Compound, Space group, Case, Theory, Result
NbNiOs, P63/mmc, -, DFT-r2SCAN, mass per unit volume 13.59 g/cm³; decomposition energy ΔEd (compound minus competing phases) -60 meV per atom; cohesive energy (E_coh) 6.70 eV atom⁻¹; density of states at the Fermi energy 0.42 per eV per atom
In3GaTe4, I-42m, (310) surface, RPBE, surface energy 0.00 J/m²
LuPdGa2, Cmcm, -, r2SCAN+rVV10, total magnetic moment per atom 0.00 μ_B/atom
LiMo2O4, Imma, -, r2SCAN+U, atomic volume 11.9 A^3/atom